DFT results

r2SCAN run on amorphous InGaZnO4 of low density (5.24 g/cm³), O atom (neighbours Ga at 1.81 Å (which has 3 O), Ga at 1.86 Å (4 O), Zn at 2.13 Å (4 O); 3.41 Å from the defect) at an O vacancy (charge +1; the missing O was bonded to 2 Ga and 1 Zn; nearest metals Ga at 1.8 Å, Ga at 1.8 Å, Zn at 2.1 Å, Zn at 2.9 Å and Zn at 3.6 Å) (remark: not checked against measurements; a learned potential made the glass; the structure isn't a minimum in HSE06; this form is never the stable one in HSE06) finished: isotropic hyperfine interaction constant of the ¹⁷O nucleus = -33.1 MHz, ¹⁷O HFC tensor principal value of least magnitude = -21.2 MHz, intermediate-magnitude ¹⁷O A-tensor principal component = -21.6 MHz, principal ¹⁷O hyperfine coupling constant of largest magnitude = -56.5 MHz
HSE06 on r2SCAN geometries run on a-Ga-Zn-O (cation ratio Ga:Zn = 1:1), O atom (neighbours Ga at 1.82 Å (which has 3 O), Ga at 1.83 Å (4 O), Zn at 1.96 Å (4 O); 3.1 Å from the defect) at an O vacancy (charge +1; the missing O was bonded to 2 Ga and 1 Zn; nearest metals Ga at 1.9 Å, Ga at 1.9 Å, Ga at 3.5 Å, Ga at 3.6 Å and Zn at 3.6 Å) (remark: not checked against measurements; a learned potential made the glass; the structure isn't a minimum in HSE06; this form is never the stable one in HSE06) finished: isotropic hyperfine interaction constant of the ¹⁷O nucleus = -34.5 MHz, ¹⁷O HFC tensor principal value of least magnitude = -23.7 MHz, intermediate-magnitude ¹⁷O A-tensor principal component = -24.3 MHz, principal ¹⁷O hyperfine coupling constant of largest magnitude = -55.4 MHz
r2SCAN run on In-Ga-Zn oxide (amorphous, 1:3:2 metal atomic ratio), O atom (neighbours Ga at 1.96 Å (which has 5 O), In at 2.18 Å (6 O), Zn at 2.29 Å (5 O); H at 0.990 Å; 0.99 Å from the defect) at an O vacancy holding two H (charge +1; as one H on metal and a hydroxyl; the missing O was bonded to 2 Ga and 2 Zn; nearest metals Zn at 1.7 Å, Ga at 1.9 Å, Ga at 2.3 Å, Zn at 2.5 Å and Ga at 3.4 Å) (remark: not checked against measurements; a learned potential made the glass; it may ionize in a larger cell; this form is never the stable one in HSE06) finished: isotropic hyperfine interaction constant of the ¹⁷O nucleus = -63.3 MHz, ¹⁷O HFC tensor principal value of least magnitude = -49.8 MHz, intermediate-magnitude ¹⁷O A-tensor principal component = -50.1 MHz, principal ¹⁷O hyperfine coupling constant of largest magnitude = -89.8 MHz
r2SCAN run on amorphous In-Zn oxide (In:Zn = 1:3), O atom (neighbours Zn at 1.95 Å (which has 4 O), Zn at 1.98 Å (4 O), Zn at 2.02 Å (4 O), In at 2.27 Å (4 O); 2.96 Å from the defect) at an O vacancy (charge +1; the missing O was bonded to 2 In and 1 Zn; nearest metals Zn at 1.8 Å, In at 2.2 Å, In at 2.3 Å, Zn at 3.2 Å and Zn at 3.3 Å) (remark: not checked against measurements; a learned potential made the glass; it may ionize in a larger cell; this form is never the stable one in HSE06) finished: isotropic hyperfine interaction constant of the ¹⁷O nucleus = -62.0 MHz, ¹⁷O HFC tensor principal value of least magnitude = -50.6 MHz, intermediate-magnitude ¹⁷O A-tensor principal component = -51.0 MHz, principal ¹⁷O hyperfine coupling constant of largest magnitude = -84.4 MHz
HSE06 on r2SCAN geometries run on In-Ga-Zn oxide (amorphous, 2:1:1 metal atomic ratio), O atom (neighbours Ga at 1.89 Å (which has 4 O), Zn at 1.90 Å (3 O), Ga at 1.93 Å (4 O); 2.42 Å from the defect) at an O vacancy (charge +1; the missing O was bonded to 1 In, 2 Ga and 1 Zn; nearest metals Ga at 1.8 Å, Ga at 1.9 Å, In at 2.2 Å, Zn at 2.2 Å and In at 3.7 Å) (remark: not checked against measurements; a learned potential made the glass; this form is never the stable one in HSE06) finished: isotropic hyperfine interaction constant of the ¹⁷O nucleus = -61.4 MHz, ¹⁷O HFC tensor principal value of least magnitude = -53.0 MHz, intermediate-magnitude ¹⁷O A-tensor principal component = -53.2 MHz, principal ¹⁷O hyperfine coupling constant of largest magnitude = -77.9 MHz
LAK on r2SCAN geometries run on In-Ga-Zn oxide (amorphous, 1:1:2 metal atomic ratio), O atom (neighbours Zn at 1.86 Å (which has 3 O), Zn at 2.06 Å (5 O), Zn at 2.08 Å (4 O), Zn at 2.18 Å (4 O); 3.28 Å from the defect) at an O vacancy (charge +1; the missing O was bonded to 2 In and 2 Zn; nearest metals Zn at 2.0 Å, In at 2.1 Å, In at 2.3 Å, Zn at 2.5 Å and In at 3.2 Å) (remark: not checked against measurements; a learned potential made the glass; this form is never the stable one in HSE06) finished: isotropic hyperfine interaction constant of the ¹⁷O nucleus = -27.1 MHz, ¹⁷O HFC tensor principal value of least magnitude = -19.9 MHz, intermediate-magnitude ¹⁷O A-tensor principal component = -20.1 MHz, principal ¹⁷O hyperfine coupling constant of largest magnitude = -41.2 MHz
HSE06 on r2SCAN geometries run on amorphous Ga-Zn oxide (Ga:Zn = 2:1), O atom (neighbours Ga at 1.91 Å (which has 3 O), Ga at 1.92 Å (4 O), Ga at 1.92 Å (4 O), Zn at 2.36 Å (4 O); 3.17 Å from the defect) at an O vacancy (charge +1; the missing O was bonded to 2 Ga and 1 Zn; nearest metals Zn at 1.6 Å, Ga at 1.7 Å, Ga at 2.7 Å, Ga at 3.2 Å and Ga at 3.5 Å) (remark: not checked against measurements; a learned potential made the glass; this form is never the stable one in HSE06) finished: isotropic hyperfine interaction constant of the ¹⁷O nucleus = -31.6 MHz, ¹⁷O HFC tensor principal value of least magnitude = -20.1 MHz, intermediate-magnitude ¹⁷O A-tensor principal component = -20.2 MHz, principal ¹⁷O hyperfine coupling constant of largest magnitude = -54.6 MHz
r2SCAN run on amorphous Ga2O3, O atom (neighbours Ga at 1.91 Å (which has 4 O), Ga at 1.94 Å (5 O), Ga at 1.96 Å (4 O); 2.39 Å from the defect) at an O vacancy (charge +1; the missing O was bonded to 2 Ga; nearest metals Ga at 1.7 Å, Ga at 1.9 Å, Ga at 3.0 Å, Ga at 3.5 Å and Ga at 3.6 Å) (remark: not checked against measurements; a learned potential made the glass; this form is never the stable one in HSE06) finished: isotropic hyperfine interaction constant of the ¹⁷O nucleus = -33.0 MHz, ¹⁷O HFC tensor principal value of least magnitude = -19.6 MHz, intermediate-magnitude ¹⁷O A-tensor principal component = -19.8 MHz, principal ¹⁷O hyperfine coupling constant of largest magnitude = -59.7 MHz
r2SCAN run on In-Ga-Zn oxide (amorphous, 1:2:1 metal atomic ratio), O atom (neighbours Ga at 1.81 Å (which has 4 O), In at 2.18 Å (5 O), In at 2.18 Å (6 O); 2.78 Å from the defect) at an O vacancy (charge +1; the missing O was bonded to 1 In, 1 Ga and 1 Zn; nearest metals In at 1.9 Å, Zn at 2.0 Å, Ga at 2.7 Å, Zn at 3.4 Å and Ga at 3.5 Å) (remark: not checked against measurements; a learned potential made the glass; it may ionize in a larger cell; this form is never the stable one in HSE06) finished: isotropic hyperfine interaction constant of the ¹⁷O nucleus = -49.3 MHz, ¹⁷O HFC tensor principal value of least magnitude = -42.6 MHz, intermediate-magnitude ¹⁷O A-tensor principal component = -42.7 MHz, principal ¹⁷O hyperfine coupling constant of largest magnitude = -62.6 MHz
r2SCAN run on In-Ga-Zn oxide (amorphous, 1:3:6 metal atomic ratio), O atom (neighbours Zn at 1.99 Å (which has 4 O), In at 2.09 Å (5 O), Zn at 2.16 Å (4 O), Zn at 2.16 Å (5 O); 2.43 Å from the defect) at interstitial H (charge 0; as H on metal; nearest metals Zn at 1.7 Å, Zn at 1.7 Å, Ga at 2.5 Å, Zn at 2.9 Å and In at 3.4 Å) (remark: a learned potential made the glass; the structure isn't a minimum in HSE06; this form is never the stable one in HSE06) finished: isotropic hyperfine interaction constant of the ¹⁷O nucleus = -36.5 MHz, ¹⁷O HFC tensor principal value of least magnitude = -20.6 MHz, intermediate-magnitude ¹⁷O A-tensor principal component = -20.9 MHz, principal ¹⁷O hyperfine coupling constant of largest magnitude = -68.0 MHz
HSE06 on r2SCAN geometries run on In-Ga-Zn oxide (amorphous, 5:1:3 metal atomic ratio), O atom (neighbours Zn at 1.93 Å (which has 3 O), In at 2.18 Å (5 O), In at 2.22 Å (5 O), In at 2.24 Å (5 O); 2.61 Å from the defect) at an O vacancy (charge +1; the missing O was bonded to 2 In and 2 Zn; nearest metals Zn at 2.0 Å, Zn at 2.0 Å, In at 2.5 Å, In at 2.7 Å and Zn at 2.8 Å) (remark: not checked against measurements; a learned potential made the glass; it may ionize in a larger cell; this form is never the stable one in HSE06) finished: isotropic hyperfine interaction constant of the ¹⁷O nucleus = -52.7 MHz, ¹⁷O HFC tensor principal value of least magnitude = -46.0 MHz, intermediate-magnitude ¹⁷O A-tensor principal component = -46.1 MHz, principal ¹⁷O hyperfine coupling constant of largest magnitude = -65.9 MHz
HSE06 on r2SCAN geometries run on amorphous In-Ga oxide (In:Ga = 1:2), O atom (neighbours Ga at 1.96 Å (which has 4 O), Ga at 2.01 Å (5 O), In at 2.14 Å (6 O), In at 2.48 Å (6 O); 2.43 Å from the defect) at an O vacancy (charge +1; the missing O was bonded to 3 Ga; nearest metals Ga at 1.6 Å, Ga at 1.9 Å, Ga at 2.2 Å, In at 3.2 Å and Ga at 3.7 Å) (remark: not checked against measurements; a learned potential made the glass; this form is never the stable one in HSE06) finished: isotropic hyperfine interaction constant of the ¹⁷O nucleus = -57.7 MHz, ¹⁷O HFC tensor principal value of least magnitude = -50.2 MHz, intermediate-magnitude ¹⁷O A-tensor principal component = -50.5 MHz, principal ¹⁷O hyperfine coupling constant of largest magnitude = -72.5 MHz
r2SCAN run on a-Ga-Zn-O (cation ratio Ga:Zn = 1:5), O atom (neighbours Zn at 1.87 Å (which has 2 O), Zn at 2.01 Å (4 O), Zn at 2.05 Å (4 O), Zn at 2.12 Å (4 O); 3.01 Å from the defect) at an O vacancy (charge +1; the missing O was bonded to 4 Zn; nearest metals Zn at 1.7 Å, Zn at 1.9 Å, Zn at 2.1 Å, Zn at 2.5 Å and Zn at 3.4 Å) (remark: not checked against measurements; a learned potential made the glass; this form is never the stable one in HSE06) finished: isotropic hyperfine interaction constant of the ¹⁷O nucleus = -19.2 MHz, ¹⁷O HFC tensor principal value of least magnitude = -9.5 MHz, intermediate-magnitude ¹⁷O A-tensor principal component = -9.7 MHz, principal ¹⁷O hyperfine coupling constant of largest magnitude = -38.3 MHz
HSE06 on r2SCAN geometries run on In-Ga-Zn oxide (amorphous, 3:1:2 metal atomic ratio), O atom (neighbours Zn at 2.00 Å (which has 4 O), Zn at 2.05 Å (4 O), In at 2.11 Å (5 O), In at 2.20 Å (5 O); 2.52 Å from the defect) at interstitial H (charge 0; as H on metal; nearest metals Zn at 1.9 Å, In at 2.1 Å, In at 2.4 Å, Zn at 2.8 Å and In at 3.3 Å) (remark: a learned potential made the glass; the structure isn't a minimum in HSE06; this form is never the stable one in HSE06) finished: isotropic hyperfine interaction constant of the ¹⁷O nucleus = -24.0 MHz, ¹⁷O HFC tensor principal value of least magnitude = -4.8 MHz, intermediate-magnitude ¹⁷O A-tensor principal component = -5.2 MHz, principal ¹⁷O hyperfine coupling constant of largest magnitude = -62.2 MHz
HSE06 on r2SCAN geometries run on amorphous In-Ga-Zn oxide (In:Ga:Zn = 3:2:1), O atom (neighbours Ga at 1.86 Å (which has 4 O), In at 2.12 Å (4 O), In at 2.44 Å (6 O), In at 2.49 Å (6 O); 2.95 Å from the defect) at an O vacancy (charge +1; the missing O was bonded to 3 In and 1 Ga; nearest metals Ga at 1.5 Å, In at 1.9 Å, In at 2.3 Å, In at 2.9 Å and Ga at 3.7 Å) (remark: not checked against measurements; a learned potential made the glass; this form is never the stable one in HSE06) finished: isotropic hyperfine interaction constant of the ¹⁷O nucleus = -35.0 MHz, ¹⁷O HFC tensor principal value of least magnitude = -19.2 MHz, intermediate-magnitude ¹⁷O A-tensor principal component = -19.2 MHz, principal ¹⁷O hyperfine coupling constant of largest magnitude = -66.7 MHz
HSE06 on r2SCAN geometries run on a-Ga-Zn-O (cation ratio Ga:Zn = 1:2), O atom (neighbours Ga at 1.83 Å (which has 4 O), Ga at 1.94 Å (5 O), Zn at 2.05 Å (5 O); H at 2.29 Å; 2.29 Å from the defect) at interstitial H (charge 0; as H on metal; nearest metals Zn at 1.7 Å, Ga at 1.9 Å, Ga at 2.7 Å, Zn at 2.9 Å and Ga at 2.9 Å) (remark: a learned potential made the glass; the structure isn't a minimum in HSE06; this form is never the stable one in HSE06) finished: isotropic hyperfine interaction constant of the ¹⁷O nucleus = -28.4 MHz, ¹⁷O HFC tensor principal value of least magnitude = -7.9 MHz, intermediate-magnitude ¹⁷O A-tensor principal component = -8.0 MHz, principal ¹⁷O hyperfine coupling constant of largest magnitude = -69.2 MHz
HSE06 on r2SCAN geometries run on a-In-Ga-O (cation ratio In:Ga = 1:5), O atom (neighbours Ga at 1.86 Å (which has 3 O), In at 2.10 Å (6 O), In at 2.18 Å (5 O); 3.17 Å from the defect) at an O vacancy holding one H (charge 0; as H on metal; the missing O was bonded to 1 In and 2 Ga; nearest metals Ga at 1.8 Å, Ga at 2.0 Å, In at 2.1 Å, Ga at 3.6 Å and Ga at 3.6 Å) (remark: not checked against measurements; a learned potential made the glass; it may ionize in a larger cell; this form is never the stable one in HSE06) finished: isotropic hyperfine interaction constant of the ¹⁷O nucleus = -67.1 MHz, ¹⁷O HFC tensor principal value of least magnitude = -51.1 MHz, intermediate-magnitude ¹⁷O A-tensor principal component = -52.4 MHz, principal ¹⁷O hyperfine coupling constant of largest magnitude = -97.9 MHz
LAK on r2SCAN geometries run on a-In-Ga-O (cation ratio In:Ga = 2:1), O atom (neighbours Ga at 1.84 Å (which has 3 O), In at 2.10 Å (6 O), In at 2.11 Å (5 O); 3.34 Å from the defect) at an O vacancy (charge +1; the missing O was bonded to 2 In and 2 Ga; nearest metals Ga at 1.8 Å, In at 2.5 Å, Ga at 2.6 Å, In at 2.8 Å and Ga at 3.4 Å) (remark: not checked against measurements; a learned potential made the glass; it may ionize in a larger cell; this form is never the stable one in HSE06) finished: isotropic hyperfine interaction constant of the ¹⁷O nucleus = -47.4 MHz, ¹⁷O HFC tensor principal value of least magnitude = -41.3 MHz, intermediate-magnitude ¹⁷O A-tensor principal component = -41.5 MHz, principal ¹⁷O hyperfine coupling constant of largest magnitude = -59.5 MHz
r2SCAN run on a-In-Ga-O (cation ratio In:Ga = 1:1), O atom (neighbours Ga at 1.89 Å (which has 3 O), Ga at 1.93 Å (5 O), Ga at 1.94 Å (4 O); 3.05 Å from the defect) at an O vacancy (charge +1; the missing O was bonded to 3 Ga; nearest metals Ga at 1.8 Å, Ga at 2.5 Å, Ga at 2.7 Å, In at 3.0 Å and Ga at 3.3 Å) (remark: not checked against measurements; a learned potential made the glass; it may ionize in a larger cell; this form is never the stable one in HSE06) finished: isotropic hyperfine interaction constant of the ¹⁷O nucleus = -71.2 MHz, ¹⁷O HFC tensor principal value of least magnitude = -64.0 MHz, intermediate-magnitude ¹⁷O A-tensor principal component = -64.2 MHz, principal ¹⁷O hyperfine coupling constant of largest magnitude = -85.5 MHz